Calculated properties

LaRuSi (P4/nmm)
functional: GGA-PBE
theoretical energy gap: 0.00 eV

demicheleite-(Br) (bismuth sulfobromide), ε_[010] = +0.75%, uniaxial
functional: DFT-LDA
theoretical energy gap: 1.66 eV
observed: unstrained BiSBr (SbSI type, Pnma): band gap = 1.88 eV

GeSiO4 (P21)
functional: HSEsol
theoretical energy gap: 5.87 eV

In2AlP3 (P3m1), ε_biax = +2% in the (11-20) plane, all other strains zero
functional: GGA-PBE
theoretical energy gap: 0.74 eV

Al2Te3 (aluminum telluride), two-dimensional crystal
functional: GGA-PBEsol
theoretical energy gap: 0.00 eV

K2Pb2Se5 (C2/c)
functional: GGA-PBEsol
theoretical energy gap: 0.84 eV

Na2V3S6Te (P-62m), +1.12% shear deformation between [0001] and [1-100]
functional: r²SCAN
theoretical energy gap: 0.00 eV

CoPt2Ni (Pmmm), -4.5% biaxial strain in the (001) plane, other dimensions held
functional: AM05
theoretical energy gap: 0.00 eV

CoSbS (P213)
functional: GW (G0W0 from PBE)
theoretical energy gap: 0.88 eV
observed: CoSbS (Pbca): band gap = 0.69 eV (undoped, from high-temperature resistivity, Arrhenius fit of resistivity)

BiTaC2 (P63mc)
functional: HSE03
theoretical energy gap: 1.19 eV

MgGeO2 (Amm2)
functional: HSE06@PBE
remark: doubtful: the step to a band edge, which was taken from another method's bands, may not hold here
theoretical energy gap: 1.84 eV

BiSbSe2Br2 (P21/m), constrained to the BiSbSe2I2 lattice
functional: PBE+D3
theoretical energy gap: 1.25 eV